Task: estimate the PBE result for HfTaNbC3 [P3m1] (-2% uniaxial strain along [0001]).
Answer: mean lateral strain ε_lat 0.512 %

Q: What does PBE give for CdZn4Se5 [I-4m2] (-0.8% uniaxial strain along [110])?
A: The mean lateral strain ε_lat is 0.300 %.

Task: estimate the PBEsol result for Co₅Cu [P6̄2m] (+1.2% [11̄00] uniaxial strain) (remark: doubtful).
Answer: mean lateral strain ε_lat -0.350 %

Task: estimate the PBE result for InGa₃P₄ [R3m] (+1.2% [11̄00] uniaxial strain).
Answer: mean lateral strain ε_lat -0.267 %

Task: estimate the PBE+D3(BJ) result for NbMoS₃Se [P3m1] (-0.5% [11̄00] uniaxial strain).
Answer: mean lateral strain ε_lat 0.100 %

Task: estimate the PBE+D3(BJ) result for HfSeTe [P3m1] (+1% uniaxial strain along [11-20]).
Answer: mean lateral strain ε_lat -0.176 %

Q: What does PBEsol give for Co₂HfSi₂ [I4/mmm] (+1.6% [001] uniaxial strain)?
A: The mean lateral strain ε_lat is -0.447 %.

Task: estimate the LDA result for Ni₆GaSi [P4/mmm] (+2% [110] uniaxial strain).
Answer: mean lateral strain ε_lat -0.632 %

Q: What does PBE give for Zn₂SSe [P3m1] (+1% [112̄0] uniaxial strain)?
A: The mean lateral strain ε_lat is -0.284 %.

Task: estimate the PBEsol result for delta2-MoN (+1.5% [11̄00] uniaxial strain).
Answer: mean lateral strain ε_lat -0.369 %

Q: What does r²SCAN give for Mn3PtO [P-4m2] (+0.8% uniaxial strain along [110])?
A: The mean lateral strain ε_lat is -0.226 %.

Task: estimate the PBEsol result for Cu2ZnHfSe4 [I-4] (+1% uniaxial strain along [001]).
Answer: mean lateral strain ε_lat -0.432 %

Q: What does PBEsol give for PtSeTe [P3m1] (-2.4% [112̄0] uniaxial strain)?
A: The mean lateral strain ε_lat is 0.989 %.

Task: estimate the PBE result for InGa₂AlO₆ [R3] (+2% [0001] uniaxial strain).
Answer: mean lateral strain ε_lat -0.386 %

Q: What does PBE+D3(BJ) give for VMn₃O₈ [R3̄m] (+1.5% [112̄0] uniaxial strain)?
A: The mean lateral strain ε_lat is -0.419 %.

Task: estimate the PBEsol result for wurtzite GaN [P6₃mc] (+2.4% [11̄00] uniaxial strain).
Answer: mean lateral strain ε_lat -0.560 %

Q: What does PBEsol give for ZnHgSSe [R3m] (+1% [112̄0] uniaxial strain)?
A: The mean lateral strain ε_lat is -0.341 %.

Task: estimate the PBEsol result for rhombohedral AgBiSe₂ [R3̄m] (+2.4% [112̄0] uniaxial strain).
Answer: mean lateral strain ε_lat -0.917 %

Q: What does PBEsol give for Li₂SbNbO₆ [R3̄] (+2% [112̄0] uniaxial strain)?
A: The mean lateral strain ε_lat is -0.440 %.

Task: estimate the PBE+D3(BJ) result for BiSb3Te6 [R3m] (-2.4% uniaxial strain along [1-100]).
Answer: mean lateral strain ε_lat 0.808 %

Q: What does PBE give for TaNbC [P3m1] (-1.2% [11̄00] uniaxial strain)?
A: The mean lateral strain ε_lat is 0.335 %.

Q: What does r²SCAN give for 2H-SiC (-1.5% [0001] uniaxial strain)?
A: The mean lateral strain ε_lat is 0.121 %.

Q: What does PBE give for GaAlNAs [R3m] (+0.5% [0001] uniaxial strain)?
A: The mean lateral strain ε_lat is -0.122 %.

Task: estimate the r²SCAN result for MoAl5 [P6322] (+2% uniaxial strain along [0001]).
Answer: mean lateral strain ε_lat -0.354 %

Q: What does PBE give for Ba₂Hf₂O₅S [I4/mmm] (-2.25% [110] uniaxial strain)?
A: The mean lateral strain ε_lat is 0.572 %.

Task: estimate the PBEsol result for ferroelectric LiNbO₃ [R3c] (-2% [112̄0] uniaxial strain).
Answer: mean lateral strain ε_lat 0.482 %

Task: estimate the r²SCAN result for Pb₃S₂Se [I4/mmm] (+0.5% [001] uniaxial strain).
Answer: mean lateral strain ε_lat -0.054 %

Q: What does PBEsol give for CoCu [P63/mmc] (-0.8% uniaxial strain along [1-100])?
A: The mean lateral strain ε_lat is 0.262 %.

Q: What does r²SCAN give for Ti₃C₂Si MAX phase (+1% [11̄00] uniaxial strain)?
A: The mean lateral strain ε_lat is -0.199 %.

Q: What does PBEsol give for LuNi₂B₂C [I4/mmm] (+0.75% [110] uniaxial strain)?
A: The mean lateral strain ε_lat is -0.185 %.

Task: estimate the PBEsol result for HgZnS₂ [P3m1] (-1.5% [112̄0] uniaxial strain).
Answer: mean lateral strain ε_lat 0.485 %

Q: What does PBE give for InAl₂Sb₃ [P3m1] (+0.5% [11̄00] uniaxial strain)?
A: The mean lateral strain ε_lat is -0.123 %.